DFT results

| formula | space group | system | theory | theoretical band gap [eV] | measured |
|---|---|---|---|---|---|
| rhombohedral perovskite AlBiO3 | - | -1% isotropic strain within the (0001) plane | RPBE | 2.97 | - |
| ordered Hg0.5Zn0.5S | No. 156 | -3% biaxial strain parallel to (0001), zero out-of-plane strain | vdW-DF2 | 0.00 | - |
| ZnTe | F-43m | +0.75% biaxial strain in the (001) plane | GW (G₀W₀@PBE) | 1.87 | unstrained ZnTe (cubic, F-43m): band gap = 2.26 eV (300 K) |
| InGa3S4 | P3m1 | - | HSE06@PBE | 2.02 | - |